Calculations on the neutral Zn vacancy (site 4 of 4) in Zn4Mg2S3Se3 in Cm (relative to the pure elements, supercell of 24 atoms) with r²SCAN (remark: doubtful: it includes the strain energy of another functional's geometry) yield an energy of formation of 3.99 eV.
Calculations on a (110) slab of V2MoAu intermetallic in P4/mmm (6.6 Å thick) with r²SCAN yield a surface energy of 2.17 J/m².
With vdW-DF3-opt2, we obtain for CdNa2SiSe4 in I-42m a harmonic average of the effective mass of holes over crystal directions of 0.948 m_0.
Calculations on a sheet of NbMo3S4Se4 in Cm (2 layers) with rVV10 yield a cleaving energy of 0.49 J/m².